Simulation summary

amorphous InGaZnO4 with 6.9 OH/nm², band of the umbrella of CH3 bonded to Al (one mode per cell) at the reacting site before the step O-AlMe(OiPr)* + H2O → O-Al(OH)(OiPr)* + CH4 (earlier: AlMe2(OiPr) monomer binds at O-H and loses Me as CH4), cell covering 1.2 square nanometres
functional: r2SCAN+rVV10
remark: not checked against measurements; one small patch, and a learned potential made the glass
infrared intensity per cell for polarization perpendicular to the surface: 20 km/mol

amorphous SiO2 with 4.1 OH/nm², band of the O-H stretch of hydrogen-bonded OH bonded to Si (the 3rd highest in wavenumber of 3 such; one mode per cell) at the reacting site before the step O-H* + (O)2Hf(NEtMe)2* → (O)3Hf(NEtMe)* + HNEtMe (earlier: Hf(NEtMe)4 binds at O-H and loses NEtMe as HNEtMe, then the grafted group loses NEtMe as HNEtMe to another O-H), cell covering 1.5 square nanometres
functional: DFT (PBEsol)
remark: not checked against measurements; one small patch, and a learned potential made the glass
infrared intensity per cell for polarization perpendicular to the surface: 0.1 km/mol

Si(100)-2×1 saturated with one OH and one H per dimer (OH groups aligned on one side of the row), band of the bend of OH bonded to Si (mixed with the Si-O stretch of OH bonded to Si; 2 modes per cell) at the reacting site before the step O-H* + Hf(NEtMe)4 → O-Hf(NEtMe)3* + HNEtMe, cell covering 1.2 square nanometres
functional: DFT (PBEsol)
remark: not checked against measurements; rough, from few k-points
IR intensity per cell summed over both in-plane directions: 220 km/mol

amorphous HfO2 with 6.7 OH/nm², band of the O-H stretch of OH bonded to Hf (one mode per cell) at the reacting site before the step O-H* + SiMe3(NMe2) → O-SiMe3* + HNMe2, cell covering 1.2 square nanometres
functional: r2SCAN+rVV10
remark: not checked against measurements; one small patch, and a learned potential made the glass
infrared intensity per cell for polarization perpendicular to the surface: 9.2 km/mol

bare Mo(110) surface, band of the torsion of CH3 bonded to C (3 modes per cell) at the reacting site after the step SiH3(NiPr2) → SiH3* + NiPr2*, cell covering 1.1 square nanometres
functional: DFT (PBEsol)
remark: not checked against measurements; the product may have lower forms
infrared intensity per cell for polarization perpendicular to the surface: 0.1 km/mol

bare Co(0001) surface, band of the antisymmetric Mo-F stretch of F bonded to two Co and Mo (mixed with the symmetric Co-F stretch of F bonded to two Co and Mo; one mode per cell) at the reacting site after the step MoF6 → MoF5* + F*, cell covering 0.8 square nanometres
functional: r2SCAN+rVV10
remark: not checked against measurements; the product may have lower forms
infrared intensity per cell for polarization perpendicular to the surface: 0.2 km/mol

(2×2)-O/Ru(0001), 0.25 ML in hcp hollow sites, band of the rock of CH3 bonded to N (mixed with the antisymmetric deformation of CH3 bonded to N; the highest in wavenumber of 3 such; 4 modes per cell) at the reacting site after the step Hf(NMe2)4 → Hf(NMe2)3* + NMe2*, cell covering 1.0 square nanometres
functional: r2SCAN+rVV10
remark: not checked against measurements; the product may have lower forms
infrared intensity per cell for polarization perpendicular to the surface: 5.6 km/mol

β-Si3N4(10-10) with 4.5 NH2 and 4.5 NH per nm², band of the free N-H stretch of hydrogen-bonded NH2 bonded to Hf and Si (one mode per cell) at the reacting site after the step N-H* + Hf(NMe2)4 → N-Hf(NMe2)3* + HNMe2, 1.3 nm² cell
functional: r2SCAN+rVV10
remark: not checked against measurements; the product may have lower forms
infrared intensity per cell for polarization perpendicular to the surface: 0.7 km/mol

hydroxylated α-Al2O3(0001) slab bearing 15.3 bridging OH per square nanometer of surface, band of the skeletal bend at C bonded to three C and Ru (mixed with the C-C stretch of CH2 bonded to two C; rock of CH3 bonded to C; the higher in wavenumber of 2 such; one mode per cell) at the reacting site after the step O-H* + Ru(EtCp)2 → O-Ru(EtCp)* + EtCpH, cell covering 1.4 square nanometres
functional: r2SCAN+rVV10
remark: not checked against measurements; the product may have lower forms
infrared intensity per cell for polarization perpendicular to the surface: 5.4 km/mol